Computed values

pristine p(2×2)-reconstructed Ge(100) with buckled dimers, N atom (in C9H17N2Zr; bonded to 2 C and Zr) of the adsorbed product of the step ZrCp(NMe2)3 → Zr(C5H5)(NMe2)2* + NMe2*, adsorbed at an areal density of 0.78/nm² / HSE06 ΔSCF on r2SCAN+rVV10 geometries (remark: its lab check passed, but had no case like this; the product may have lower forms) / N 1s BE (vs. E_vac of the adsorbate-free surface, one-point calibration to experiment) 403.30 eV
HfZrO4 in Pc, substitutional chromium impurity at the hafnium site (Cr_Hf), polar orthorhombic phase, Hf and Zr in alternate (001) planes, charge +1, spin 1/2, about C1 symmetry, nucleus: Zr with 7 O at 2.03 to 2.30 Å, 3.33 Å from the atom with the most spin / DD-PBE0 on HSE06 geometries (remark: may be spin-contaminated) / N↑ − N↓ in the atom's Voronoi cell 0.005 electrons
low quartz (SiO2), substitutional aluminum impurity at the silicon site neighboring a substitutional zirconium impurity at the silicon site (Al_Si–Zr_Si), total spin moment of 2 μB in the +1 charge state and 1 μB in the 0 charge state, with a metastable structure in the +1 charge state / HSE06 + one-dimensional multiphonon theory (remark: the same atoms are lower as another defect; from an extrapolated curve; such values missed their lab check badly, and real capture can be far faster) / direct MPE hole capture cross section at room temperature (initial charge 0) 4.4e-19 cm² / direct MPE hole capture cross section at 150 K (initial charge 0) 7.7e-21 cm² / direct MPE hole capture cross section at 450 K (initial charge 0) 2.3e-18 cm² / hole capture coefficient C_p at room temperature by direct multiphonon capture, initial charge state 0 2.5e-12 cm³/s / activation energy of the hole capture cross section near 300 K for charge state 0 0.12 eV
ZrO2(-111) (monoclinic, hydroxylated, bridging OH at 4.5 nm⁻²), I atom (bonded to Zr of the surface; accepting 2 H bonds from O) of reacted HI (split into I (on Zr) and H (on O)), adsorbed at an areal density of 0.75/nm² / r2SCAN on r2SCAN+rVV10 geometries (remark: other products may be lower) / I Bader charge (ground state) -0.69 e / Q_Bader of I (final state, incl. core-hole charge) 0.06 e / ΔN_Bader of the adsorbate (core-hole state minus ground state, overestimates charge transfer) 0.25